First-principles data

At the HSE06 on r2SCAN geometries level, c-BN:O (F-43m) with O_N on 1.56% of N sites, 1.3×10²¹ cm⁻³ (periodically doped with neutral impurities, r2SCAN cell parameters from before doping, excluding SOC) (remark: not checked against measurements; the mass is rough, as the band is strongly mixed) shows a band velocity at EF normalised to the undoped value after correction for band folding by the dopant array of 0.99.

According to TASK on r2SCAN geometries, Si3Ge (P-4m2) with Sb on 1.56% of the Ge sites (1.9×10²⁰ cm⁻³) (ordered alloy, periodic array of neutral dopants, at the undoped r2SCAN lattice, no spin-orbit coupling) (remark: not checked against measurements) has a band velocity at EF normalised to the undoped value after correction for band folding by the dopant array of 1.01, an unfolded spectral weight at the Fermi level of 96 %, a Sb contribution to the band at the Fermi level of 2.3 % and a projected weight of the undoped band on the atom to be replaced, at the Fermi surface of 0.6 %.

According to r2SCAN, Zn2SnO4 (P4122) with F on 1.56% of the O sites (7.7×10²⁰ cm⁻³) (periodic array of neutral dopants, site beside 3 Zn and 1 Sn, at the undoped r2SCAN lattice, site symmetry 1, no spin-orbit coupling) (remark: not checked against measurements; another form is close in energy, and other methods may prefer it) has a band velocity at EF normalised to the undoped value after correction for band folding by the dopant array of 0.99, an unfolded spectral weight at the Fermi level of 98 %, a F contribution to the band at the Fermi level of 0.7 % and a projected weight of the undoped band on the atom to be replaced, at the Fermi surface of 0.8 %.

According to r2SCAN, α-Ga2O3 (R-3c) with Zr on 3.12% of the Ga sites (1.3×10²¹ cm⁻³) (periodic array of neutral dopants, at the undoped r2SCAN lattice, no spin-orbit coupling) (remark: not checked against measurements) has a band velocity at EF normalised to the undoped value after correction for band folding by the dopant array of 0.95, an unfolded spectral weight at the Fermi level of 94 %, a Zr contribution to the band at the Fermi level of 2.3 % and a projected weight of the undoped band on the atom to be replaced, at the Fermi surface of 1.6 %.

At the r2SCAN level, InGaZnO4 (R3m) with W on 4% of the Ga sites (4.9×10²⁰ cm⁻³) (crystal with Ga and Zn in separate layers, periodic array of neutral dopants, at the undoped r2SCAN lattice, site symmetry 3m, no spin-orbit coupling) (remark: not checked against measurements; another form is close in energy, and other methods may prefer it) shows a band velocity at EF normalised to the undoped value after correction for band folding by the dopant array of 0.99, an unfolded spectral weight at the Fermi level of 99 %, a W contribution to the band at the Fermi level of 0.4 % and a projected weight of the undoped band on the atom to be replaced, at the Fermi surface of 0.6 %.

According to LAK on r2SCAN geometries, rutile GeO2 (P42/mnm) with Sb on 4.17% of the Ge sites (1.5×10²¹ cm⁻³) (periodic array of neutral dopants, at the undoped r2SCAN lattice, no spin-orbit coupling) (remark: not checked against measurements) has a band velocity at EF normalised to the undoped value after correction for band folding by the dopant array of 1.02, an unfolded spectral weight at the Fermi level of 92 %, a Sb contribution to the band at the Fermi level of 8.9 % and a projected weight of the undoped band on the atom to be replaced, at the Fermi surface of 2.4 %.

At the LAK on r2SCAN geometries level, the P63mc phase of ZnO incorporating 2.6×10²¹ As atoms per cm³ in place of 6.25% of its Zn atoms (neutral-dopant supercell, cell held at the pristine r2SCAN lattice, mirror-only site symmetry, spin-orbit coupling omitted) (remark: not checked against measurements; the mass is rough, as the band is strongly mixed) shows a band velocity at EF normalised to the undoped value after correction for band folding by the dopant array of 0.84.

At the r2SCAN level, BP (F-43m) with S on 1.56% of the P sites (6.7×10²⁰ cm⁻³) (periodic array of neutral dopants, at the undoped r2SCAN lattice, no spin-orbit coupling) (remark: not checked against measurements) shows a band velocity at EF normalised to the undoped value after correction for band folding by the dopant array of 0.97, an unfolded spectral weight at the Fermi level of 93 %, a S contribution to the band at the Fermi level of 3.3 % and a projected weight of the undoped band on the atom to be replaced, at the Fermi surface of 1.0 %.